formula	system	functional	remark	I$_{IR}$ per cell (E ⊥ surface) [km/mol]
α-cristobalite SiO$_{2}$(101) surface with 4.9 single silanol groups per nm²	band of the O-H stretch of hydrogen-bonded OH bonded to Si (the higher in wavenumber of 2 such; one mode per cell) at the reacting site after the step O-Hf(C5H5)(NMe2)2* → O-HfH(C5H5)(NMe2)* + MeN=CH2 (earlier: HfCp(NMe2)3 binds at O-H and loses NMe2 as HNMe2), 1.6 nm² surface cell	r²SCAN+rVV10	not checked against measurements; the product may have lower forms	230